Computed values

- gallium phosphide: BEEF-vdW zone-centre transverse optical phonon frequency 342 1/cm [experimental value: zone-centre TO phonon 367.3 cm⁻¹ (sphalerite, 298 K, Raman scattering)]
- 1T-ZrSe2 (P-3m1): revPBE (remark: it relaxed far from the starting structure; the highest polar mode's) zone-centre transverse optical phonon frequency 242 1/cm
- MgAl2O4 spinel (Fd-3m): r2SCAN0 (remark: the highest polar mode's) zone-centre transverse optical phonon frequency 695 1/cm
- chalcopyrite copper indium sulfide (I-42d): HSEsol (remark: the highest polar mode's) zone-centre transverse optical phonon frequency 333 1/cm